Formula & Symmetry & Theory & Result \\
\hline
HgGa4P4Se & R3m & HSE06 hybrid DFT & calculated direct gap E$_{g}$^dir 1.64 eV \\
TiVO$_{4}$ (titanium vanadium oxide) & I4$_{1}$md, tetragonal & r²SCAN+U & calculated direct gap E$_{g}$^dir 0.76 eV \\
TlSbO$_{3}$ & R-3, rhombohedral & HSE06 hybrid DFT & calculated direct gap E$_{g}$^dir 3.53 eV \\
Hg$_{4}$CdS$_{5}$ (mercury cadmium sulfide) & C2, monoclinic & r2SCAN meta-GGA & calculated direct gap E$_{g}$^dir 1.75 eV \\
Mg$_{3}$B$_{2}$N$_{4}$ & P4$_{2}$/nnm, tetragonal & r2SCAN meta-GGA & calculated direct gap E$_{g}$^dir 2.80 eV \\
NaTaN$_{2}$ (sodium tantalum nitride) & R-3m, rhombohedral & r²SCANh & calculated direct gap E$_{g}$^dir 2.85 eV; calculated electronic band gap E$_{g}$ with SOC included 2.19 eV; D$_{calc}$ 8.14 g/cm3; energy relative to the most stable decomposition products -168 meV/atom \\
BeBO$_{2}$F & P2$_{1}$, monoclinic & r2SCAN meta-GGA & calculated direct gap E$_{g}$^dir 8.19 eV \\
orthorhombic Be1 Li3 O3 Rb1 & Cmmm, orthorhombic & HSE06 hybrid DFT & calculated direct gap E$_{g}$^dir 6.38 eV \\
Ba3TiO5 & I4/mcm & DFT (PBE) & calculated direct gap E$_{g}$^dir 2.86 eV \\
ZrOS & R-3m & HSE06 hybrid DFT & calculated direct gap E$_{g}$^dir 3.25 eV \\
Hf$_{4}$Nb$_{2}$O$_{13}$ (hafnium niobium oxide) & Ima2, orthorhombic & r²SCANh & calculated direct gap E$_{g}$^dir 3.38 eV; D$_{calc}$ 9.25 g/cm3; energy relative to the most stable decomposition products 40 meV/atom \\
rhombohedral Cd1 O2 Sr1 & R-3m, rhombohedral & HSE06 hybrid DFT & calculated direct gap E$_{g}$^dir 3.71 eV \\